Simulation summary

At the HSE06 ΔSCF on r²SCAN+rVV10 geometries level, a surface O atom (bonded to 2 Al, and to Hf of the adsorbate; 1.3 Å below the adsorbate-free surface's top heavy atom) beside the adsorbed product of the step O-H* + HfCl4 → O-HfCl3* + HCl on amorphous Al2O3 with 7.2 OH per nm² (coverage 0.90 per nm²) (remark: its lab check passed, but had no case like this; one small patch, and a learned potential made the glass; the surface is metastable, as it has a lower form; the product may have lower forms) shows a core-level O 1s binding energy (from the vacuum level of the adsorbate-free surface, calibrated to one measured line) of 535.54 eV and a core-level O 1s binding-energy shift (relative to the substrate's own line) of -0.45 eV.
At the rev-vdW-DF2 level, Cl in place of one Ru atom 4.4 Å below the Ru(10-11) surface (remark: this method missed its lab check on pure metals) shows a substitution energy (Cl taken from gaseous HCl minus ½ H2, Ru returned to solid Ru) of 4.31 eV.
At the PBE0-D3(BJ)//ωB97X-D3(BJ) level, gaseous HfCp2Me (name: bis(cyclopentadienyl)(methyl)hafnium) (remark: not checked against measurements; more diffuse functions might bind the anion more) shows an adiabatic electron affinity of 0.12 eV and an anion vertical detachment energy of 0.17 eV.
At the ωB97M-V//r²SCAN+rVV10 level, bis(2,4-dimethylpentadienyl)ruthenium adsorbed on OH-terminated amorphous SiO2 (4.1 OH nm⁻²) (lateral cell area: 1.45 nm²) (remark: not checked against measurements; one patch of a glass that a learned potential made; the slab has a lower form) shows a molecular adsorption energy (negative if bound) of -1.39 eV.